Relaxed structures from a DFT study of the aqueous cleavage of the Si-Si bond of SiH3-SiH3 (a cluster model of silicon) by NH3; 3 further explicit waters

They can include metastable forms and fragments. Learned potentials proposed many of the starting structures.

An intermediate (15 H, 1 N, 3 O and 2 Si atoms, singlet), relaxed in B3LYP-D4 in a continuum of water:
21
pbc="F F F"
Si -0.807 1.394 -1.314
Si 1.359 -2.899 1.942
N -0.845 2.207 -3.153
O -0.821 0.681 0.461
O 1.44 0.809 1.83
O -1.528 -1.813 0.716
H -2.244 1.083 -1.426
H 0.186 0.405 -1.783
H -0.339 2.682 -0.764
H 1.567 -3.65 3.255
H 2.293 -1.728 2.291
H 2.392 -3.67 1.123
H -1.488 3.006 -3.212
H -1.146 1.538 -3.87
H 0.076 2.553 -3.444
H -1.138 -0.28 0.567
H 0.042 0.751 0.974
H 1.732 -0.116 1.973
H 2.163 1.222 1.332
H -2.207 -1.947 1.397
H -0.687 -2.226 1.105
